Simulation summary

At the r2SCAN level, Ni6GeSi [P4/mmm, #123] shows a theoretical density of 8.78 g/cm³, an E_hull (compound itself excluded from the hull) of 0 meV atom⁻¹, an E_coh per atom of 4.90 eV per atom and a density of states at the Fermi energy of 0.52 per eV per atom.
According to r2SCAN+rVV10, w-InN has a theoretical density of 6.92 g/cm³, an E_hull (compound itself excluded from the hull) of -128 meV atom⁻¹ and an E_coh per atom of 3.87 eV per atom. In the lab, it shows a density of 6.88 g/cm³ (wurtzite, 300 K) and a cohesive energy of 175.2 kcal/mol.
At the r2SCAN+U+rVV10 level, FeTiO3 [P-1, #2] shows a theoretical density of 4.78 g/cm³ and an E_hull (compound itself excluded from the hull) of -20 meV atom⁻¹. In experiments on FeTiO3 (rhombohedral, R-3), the density is 4.72 g/cm³ (298 K).
At the optB86b-vdW level, Sr2Ir [P-3m1, #164] shows a theoretical density of 5.58 g/cm³, an E_hull (compound itself excluded from the hull) of 247 meV atom⁻¹ and a density of states at the Fermi energy of 0.66 per eV per atom.